## aminated m-HfO2(001) surface with bridging NH2 and bridging OH coverages of 3.8 and 3.8 nm⁻², respectively, O atom (bonded to H and C; donating an H bond to O) of intact adsorbed HCOOH, θ = 0.95 nm⁻²
PBEsol ΔSCF on r2SCAN+rVV10 geometries results
remark: its lab check passed, but had no case like this; the surface is metastable, as it has a lower form; at best metastable, as a reacted form is lower
BE(O 1s) relative to E_vac of the surface prior to adsorption (single-line experimental calibration): 538.68 eV
O 1s CLS relative to the substrate component: 3.87 eV

## α-quartz SiO2(0001) with 9.7 F per nm², O atom (bonded to H and C, and to Si of the surface; donating an H bond to F) of intact adsorbed MeOH, coverage 0.70 per nm²
r2SCAN ΔSCF on r2SCAN+rVV10 geometries results
remark: its lab check passed, but had no case like this
BE(O 1s) relative to E_vac of the surface prior to adsorption (single-line experimental calibration): 540.25 eV
O 1s CLS relative to the substrate component: 1.25 eV
initial-state term of ΔEB(O 1s) relative to the substrate line: 0.58 eV
O 1s XPS shift due to final-state effects, measured from the substrate's own peak: 0.67 eV

## TiO2(101) (anatase, clean surface), surface O atom (bonded to 2 Ti, and to Zr of the adsorbate; level with the adsorbate-free surface's top heavy atom; one of 2 alike) beside intact adsorbed ZrCl4, θ = 0.86 nm⁻²
r2SCAN ΔSCF on r2SCAN+rVV10 geometries results
remark: its lab check passed, but had no case like this
BE(O 1s) relative to E_vac of the surface prior to adsorption (single-line experimental calibration): 535.75 eV
O 1s CLS relative to the substrate component: 0.17 eV
initial-state term of ΔEB(O 1s) relative to the substrate line: -0.01 eV
O 1s XPS shift due to final-state effects, measured from the substrate's own peak: 0.18 eV

## hydroxylated α-Al2O3(0001) surface with 15.3 bridging OH groups per nm², surface O atom (bonded to 2 Al, and to Al of the adsorbate; 0.1 Å below the adsorbate-free surface's top heavy atom) beside the adsorbed product of the step O-H* + Al(OiPr)3 → O-Al(OiPr)2* + iPrOH, θ = 0.73 nm⁻²
PBEsol ΔSCF on r2SCAN+rVV10 geometries results
remark: its lab check passed, but had no case like this; the product may have lower forms
BE(O 1s) relative to E_vac of the surface prior to adsorption (single-line experimental calibration): 534.01 eV
O 1s CLS relative to the substrate component: -0.33 eV

## fluorinated w-ZnO(10-10), 11.9 F nm⁻², surface O atom (bonded to H and 3 Zn; donating an H bond to Br; 1.8 Å below the adsorbate-free surface's top heavy atom) beside reacted HBr (split into Br (on Zn) and H (on O)), θ = 0.75 nm⁻²
HSE06 ΔSCF on r2SCAN+rVV10 geometries results
remark: its lab check passed, but had no case like this; the surface is metastable, as it has a lower form; other products may be lower
BE(O 1s) relative to E_vac of the surface prior to adsorption (single-line experimental calibration): 538.91 eV
O 1s CLS relative to the substrate component: 1.66 eV